Computed values

Mg3Cu2Zn2P4 (space group P-3m1); r2SCAN + spin-orbit coupling (remark: The undoped crystal's own electrons and holes change the coefficient by 10 μV/K or more up to 10²⁰ per cm³ at 300 K, up to 10²⁰ at 600 K and up to 10²⁰ at 900 K, and the second set's often at heavier doping and lower temperature too. Those values, of which some even have their sign reversed, hang on the overlap, and on giving electrons and holes the same relaxation time. r2SCAN can close a real gap. HSE06 gives these bands a gap of 0.13 eV); undoped carriers of each sign (300 K) 9.4e+19 per cm³; undoped carriers of each sign (600 K) 1.2e+20 per cm³; undoped carriers of each sign (900 K) 1.6e+20 per cm³
copper rhodium tin sulfide (CuRhSnS$_4$) (space group Imma); HSE06 + spin-orbit coupling; undoped carriers of each sign (900 K) 1e+16 per cm³
S$_2$Sb$_2$Se (space group C2/m); r2SCAN + spin-orbit coupling (remark: The undoped crystal's own electrons and holes change the coefficient by 10 μV/K or more up to 10¹⁸ per cm³ at 900 K, and the second set's often at heavier doping and lower temperature too. Those values hang on the gap, and on giving electrons and holes the same relaxation time. r2SCAN usually makes a gap too narrow. HSE06 gives these bands a gap of 1.36 eV); undoped carriers of each sign (600 K) 3.1e+15 per cm³; undoped carriers of each sign (900 K) 2.2e+17 per cm³
Bi$_3$O$_2$Se$_3$ (space group I4/mmm); HSE06 + spin-orbit coupling; undoped carriers of each sign (300 K) 2e+16 per cm³; undoped carriers of each sign (600 K) 2e+18 per cm³; undoped carriers of each sign (900 K) 1.2e+19 per cm³
half-Heusler GaLiSi; r2SCAN + spin-orbit coupling (remark: The undoped crystal's own electrons and holes change the coefficient by 10 μV/K or more up to 10¹⁹ per cm³ at 600 K and up to 10²⁰ at 900 K, and the second set's often at heavier doping and lower temperature too. Those values hang on the gap, and on giving electrons and holes the same relaxation time. r2SCAN usually makes a gap too narrow. HSE06 gives these bands a gap of 0.54 eV); undoped carriers of each sign (300 K) 5.5e+16 per cm³; undoped carriers of each sign (600 K) 3e+18 per cm³; undoped carriers of each sign (900 K) 1.5e+19 per cm³
AsCdSbSn (space group Cc); HSE06 + spin-orbit coupling; undoped carriers of each sign (300 K) 7.6e+16 per cm³; undoped carriers of each sign (600 K) 7e+17 per cm³; undoped carriers of each sign (900 K) 2.3e+18 per cm³
Li3As (space group P63/mmc); r2SCAN + spin-orbit coupling (remark: The undoped crystal's own electrons and holes change the coefficient by 10 μV/K or more up to 10¹⁸ per cm³ at 900 K, and the second set's often at heavier doping and lower temperature too. Those values hang on the gap, and on giving electrons and holes the same relaxation time. r2SCAN usually makes a gap too narrow. HSE06 gives these bands a gap of 1.08 eV); undoped carriers of each sign (600 K) 3.5e+15 per cm³; undoped carriers of each sign (900 K) 1.6e+17 per cm³
B$_2$C$_2$Ho (space group P4/mbm); DFT-HSE06; undoped carriers of each sign (300 K) 3.5e+21 per cm³; undoped carriers of each sign (600 K) 3.6e+21 per cm³; undoped carriers of each sign (900 K) 3.6e+21 per cm³
barium boride (space group Pm-3m); r2SCAN + spin-orbit coupling (remark: The undoped crystal's own electrons and holes change the coefficient by 10 μV/K or more up to 10¹⁹ per cm³ at 300 K, up to 10²⁰ at 600 K and up to 10²⁰ at 900 K, and the second set's often at heavier doping and lower temperature too. Those values, of which some even have their sign reversed, hang on the gap, and on giving electrons and holes the same relaxation time. r2SCAN usually makes a gap too narrow. HSE06 gives these bands a gap of 0.40 eV); undoped carriers of each sign (300 K) 8.4e+18 per cm³; undoped carriers of each sign (600 K) 3.2e+19 per cm³; undoped carriers of each sign (900 K) 7e+19 per cm³
BPSe4 (space group I-4); r2SCAN + spin-orbit coupling; undoped carriers of each sign (900 K) 1e+16 per cm³
Ge$_2$Hg$_3$K$_2$S$_8$ (space group C2); r2SCAN + spin-orbit coupling; undoped carriers of each sign (900 K) 9.9e+14 per cm³
yttrium aluminum carbide (YAlC) (space group Cmcm); r2SCAN + spin-orbit coupling (remark: The undoped crystal's own electrons and holes change the coefficient by 10 μV/K or more up to 10²¹ per cm³ at 300 K, up to 10²¹ at 600 K and up to 10²¹ at 900 K, and the second set's often at heavier doping and lower temperature too. Those values, of which some even have their sign reversed, hang on the overlap, and on giving electrons and holes the same relaxation time. r2SCAN can close a real gap. HSE06 gives these bands no gap); undoped carriers of each sign (300 K) 8.8e+20 per cm³; undoped carriers of each sign (600 K) 9e+20 per cm³; undoped carriers of each sign (900 K) 9.5e+20 per cm³